Rh(Me-amd)(CO)2 adsorbed on Rh(111) precovered with 23.5 B per nm² (1.57 nm² cell, Me-amd: N,N'-dimethylacetamidinate) was studied in RPBE//rev-vdW-DF2 (remark: the same calculation in rev-vdW-DF2 missed its lab check on clean surfaces; the surface itself rearranges; an adsorbed state may be short-lived; a ligand is bound by another atom than usual; the layer has a lower arrangement that the search missed; the search may have missed a lower arrangement of the layer), where its change in E_ads with respect to the pristine surface (positive = less strongly bound) equals 1.05 eV.

Within rev-vdW-DF2, AlH(CH3)2 adsorbed on the Cp-precovered, Al/Ni-terminated NiAl(110) surface (2.4 Cp/nm²) (1.64 nm² cell) (remark: this method missed its lab check on clean surfaces; the layer rearranges into a higher form than its reference, and a lower one may exist; the search may have missed a lower arrangement of the layer; the clean surface's cell may differ in width) is found to have a change in E_ads with respect to the pristine surface (positive = less strongly bound) of 0.04 eV.

Within optB88-vdW//rev-vdW-DF2, MoI4 adsorbed on Si-terminated Mo3Si(110) precovered with 5.9 I per nm² (1.35 nm² cell) (remark: the same calculation in rev-vdW-DF2 missed its lab check on clean surfaces; it may split as it lands; it binds differently on the clean surface) is found to have a change in E_ads with respect to the pristine surface (positive = less strongly bound) of 3.25 eV.

SiHCl2 adsorbed on Si-terminated IrSi(011) (axes b < a < c) precovered with 4.4 PF3 per nm² (1.57 nm² cell) was studied in RPBE//rev-vdW-DF2 (remark: the same calculation in rev-vdW-DF2 missed its lab check on clean surfaces; an adsorbed state may be short-lived), where its change in E_ads with respect to the pristine surface (positive = less strongly bound) equals 2.18 eV.

Within optB88-vdW//rev-vdW-DF2, NH2 adsorbed on Ru(0001) precovered with 3.1 Me-amd per nm² (1.59 nm² cell, Me-amd: N,N'-dimethylacetamidinate) (remark: the same calculation in rev-vdW-DF2 missed its lab check on clean surfaces; the clean surface's cell may differ in width) is found to have a change in E_ads with respect to the pristine surface (positive = less strongly bound) of 0.26 eV.

TaI5(ads) on Al3Ta(110) (Al-term., 7.2 CH3/nm² preadsorbed) (1.4 nm² cell) was studied in optB88-vdW//rev-vdW-DF2 (remark: the same calculation in rev-vdW-DF2 missed its lab check on clean surfaces; an adsorbed state may be short-lived; the layer has a lower arrangement that the search missed; it binds differently on the clean surface), where its change in E_ads with respect to the pristine surface (positive = less strongly bound) equals 1.88 eV.

SiH2I adsorbed at Ni/Si-terminated NiSi(111) with 1.9 nm⁻² of pre-adsorbed dmap (1.54 nm² cell, dmap: 1-dimethylamino-2-propoxide) was studied in rev-vdW-DF2 (remark: this method missed its lab check on clean surfaces; the layer has a lower arrangement that the search missed; the clean surface's cell may differ in width), where its change in E_ads with respect to the pristine surface (positive = less strongly bound) equals 0.00 eV.

Within optB88-vdW//rev-vdW-DF2, Al(C2H5)3 adsorbed on Al-terminated RuAl(100) precovered with 1.9 chd per nm² (1.61 nm² cell, chd: 1,3-cyclohexadiene) (remark: the same calculation in rev-vdW-DF2 missed its lab check on clean surfaces; the clean surface's cell may differ in width) is found to have a change in E_ads with respect to the pristine surface (positive = less strongly bound) of -0.09 eV.

Within RPBE//rev-vdW-DF2, Al(CH3CH(CH2)CH3)3 adsorbed on Al-terminated θ-CuAl2(001) precovered with 1.1 iPr-amd per nm² (1.83 nm² cell, iPr-amd: N,N'-diisopropylacetamidinate) (remark: the same calculation in rev-vdW-DF2 missed its lab check on clean surfaces; an adsorbed state may be short-lived; it binds differently on the clean surface) is found to have a change in E_ads with respect to the pristine surface (positive = less strongly bound) of 1.23 eV.

Within rev-vdW-DF2, HCOOH adsorbed on the Mo(321) surface with 2.4 preadsorbed Cp ligands per nm² (1.67 nm² cell) (remark: this method missed its lab check on clean surfaces; the layer has a lower arrangement that the search missed; the clean surface's cell may differ in width) is found to have a change in E_ads with respect to the pristine surface (positive = less strongly bound) of 0.13 eV.

H atom adsorbed on the mixed Co/Si-terminated CoSi(100) surface with 15.4 H/nm² preadsorbed (1.56 nm² cell) was studied in optB88-vdW//rev-vdW-DF2 (remark: the same calculation in rev-vdW-DF2 missed its lab check on clean surfaces; the clean surface's cell may differ in width), where its change in E_ads with respect to the pristine surface (positive = less strongly bound) equals 0.21 eV.

Within RPBE//rev-vdW-DF2, H2O coadsorbed with EtCp on Ir(111) (EtCp preadsorbed at 1.9 nm⁻²) (1.61 nm² cell) (remark: the same calculation in rev-vdW-DF2 missed its lab check on clean surfaces; the clean surface's cell may differ in width; it binds differently on the clean surface) is found to have a change in E_ads with respect to the pristine surface (positive = less strongly bound) of 0.09 eV.